{"formula": "trigonal Pt2Ru3", "sg": "P-3m1, trigonal", "xc": "LDA", "remark": "doubtful: it includes the strain energy of another functional's geometry", "formation enthalpy [eV per atom]": 0.8}
{"formula": "Ga3AsSb2", "sg": "P3m1", "xc": "r²SCAN+D3(BJ)", "remark": "doubtful: it includes the strain energy of another functional's geometry", "formation enthalpy [eV per atom]": -0.3}
{"formula": "orthorhombic LiNa5Se6", "sg": "Amm2, orthorhombic", "xc": "PBEsol", "formation enthalpy [eV per atom]": -0.8}
{"formula": "tetragonal CdPbSSe", "sg": "P4/mmm, tetragonal", "xc": "PET-OMat-S (machine-learned potential)", "formation enthalpy [eV per atom]": -0.5}
{"formula": "hexagonal AlBN2", "sg": "P-62m, hexagonal", "xc": "PET-MAD-S 1.6 (machine-learned potential)", "remark": "doubtful: it includes the strain energy of another functional's geometry", "formation enthalpy [eV per atom]": -1.1}
{"formula": "HfPtSiP", "sg": "P4/nmm", "xc": "PBEsol", "formation enthalpy [eV per atom]": -0.7}
{"formula": "orthorhombic SnSi2O6", "sg": "C222, orthorhombic", "xc": "r²SCAN", "remark": "doubtful: it includes the strain energy of another functional's geometry", "formation enthalpy [eV per atom]": -2.5}
{"formula": "tetragonal TaAlPb2O6", "sg": "P4/mmm, tetragonal", "xc": "revPBE", "remark": "doubtful: it includes the strain energy of another functional's geometry", "formation enthalpy [eV per atom]": -2.0}